Simulation summary

Within DFT (r2SCAN), In₂Pd₃Sr₂ (C2/m) is found to have a mean Bader charge on strontium atoms of 1.32 e, a mean Bader charge on palladium atoms of -0.91 e and a mean Bader charge on indium atoms of 0.05 e.